Simulation summary

| compound | symmetry | system | method | remark | ΔE_sub [eV] |
|---|---|---|---|---|---|
| Ag2 In5 | I4/mmm, no. 139 | point defect Al_In (site 2 of 3), 1 in 25 | LDA | doubtful: it includes the strain energy of another functional's geometry | 0.2 |
| Cs3 Hg2 Rb1 Sn2 | Pm, no. 6 | point defect Ba_Rb, 1 in 4 | r2SCAN | doubtful | -0.2 |